DFT results

amorphous Ga-Zn-O with Ga:Zn = 2:1, O atom (bonded to 2 Ga and 1 Zn; 3.86 Å from the defect) at interstitial H (charge -1; as H on metal; nearest metals Zn at 1.7 Å, Ga at 1.7 Å, Ga at 2.8 Å, Ga at 3.0 Å and Ga at 3.4 Å)
functional: LAK on r²SCAN geometries
remark: such values missed their lab check; a learned potential made the glass; usually not the lowest form at this charge
nuclear quadrupole coupling constant C_Q of ¹⁷O: 6.26 MHz

amorphous In-Ga-O with In:Ga = 1:2, O atom (bonded to 1 In and 2 Ga; 3.02 Å from the defect) at interstitial H (charge +1; as a hydroxyl; nearest metals Ga at 2.4 Å, In at 2.6 Å, In at 2.7 Å, In at 3.0 Å and Ga at 3.1 Å)
functional: r2SCAN
remark: such values missed their lab check; a learned potential made the glass
nuclear quadrupole coupling constant C_Q of ¹⁷O: 4.82 MHz
quadrupolar asymmetry: 0.67

amorphous In-Ga-O with In:Ga = 2:1, O atom (bonded to 3 In and 1 Ga at 1.95 to 2.36 Å), quenched, defect-free, sample ID 7
functional: LAK on r²SCAN geometries
remark: such values missed their lab check; a learned potential made the glass
nuclear quadrupole coupling constant C_Q of ¹⁷O: 2.04 MHz

a-InGaZnO (In:Ga:Zn = 2:3:1), O atom (bonded to 2 In, 1 Ga and 1 Zn; 3.45 Å from the defect) at interstitial H (charge -1; as H on metal; nearest metals In at 1.8 Å, In at 2.1 Å, Ga at 2.7 Å, Ga at 2.8 Å and In at 3.2 Å)
functional: LAK on r²SCAN geometries
remark: such values missed their lab check; a learned potential made the glass; the structure isn't a minimum in HSE06; usually not the lowest form at this charge; includes a lasting rearrangement of the glass
nuclear quadrupole coupling constant C_Q of ¹⁷O: 3.17 MHz

a-InGaZnO (In:Ga:Zn = 3:2:1), O atom (bonded to 2 Ga; 2.87 Å from the defect) at an O vacancy holding one H (charge -1; as H on metal; the missing O was bonded to 2 In, 1 Ga and 1 Zn; nearest metals Ga at 2.1 Å, In at 2.1 Å, Zn at 2.5 Å, In at 2.5 Å and In at 3.6 Å)
functional: LAK on r²SCAN geometries
remark: such values missed their lab check; a learned potential made the glass; metals trap two of the electrons, and in HSE06 such forms are almost never as stable as charge +1; includes a lasting rearrangement of the glass
nuclear quadrupole coupling constant C_Q of ¹⁷O: 4.41 MHz

amorphous In-Zn-O with In:Zn = 5:1, O atom (bonded to 4 In; 3.87 Å from the defect) at interstitial H (charge -1; as H on metal; nearest metals Zn at 1.7 Å, In at 1.9 Å, In at 2.3 Å, In at 3.1 Å and In at 3.4 Å)
functional: r2SCAN
remark: such values missed their lab check; a learned potential made the glass; usually not the lowest form at this charge
nuclear quadrupole coupling constant C_Q of ¹⁷O: 2.11 MHz
quadrupolar asymmetry: 0.47

a-InGaZnO (In:Ga:Zn = 3:1:2), O atom (bonded to 4 In; 2.93 Å from the defect) at an O vacancy holding one H (charge +1; as H on metal; the missing O was bonded to 3 In and 1 Ga; nearest metals Ga at 1.9 Å, In at 2.2 Å, In at 2.3 Å, In at 2.7 Å and Zn at 3.0 Å)
functional: r2SCAN
remark: such values missed their lab check; a learned potential made the glass
nuclear quadrupole coupling constant C_Q of ¹⁷O: -2.35 MHz
quadrupolar asymmetry: 0.45

amorphous In-Zn-O with In:Zn = 1:3, O atom (bonded to 1 In and 3 Zn; 3.20 Å from the defect) at interstitial H (charge -1; as H on metal; nearest metals Zn at 1.6 Å, Zn at 2.4 Å, Zn at 2.4 Å, Zn at 2.7 Å and Zn at 3.2 Å)
functional: LAK on r²SCAN geometries
remark: such values missed their lab check; a learned potential made the glass; usually not the lowest form at this charge; includes a lasting rearrangement of the glass
nuclear quadrupole coupling constant C_Q of ¹⁷O: -1.32 MHz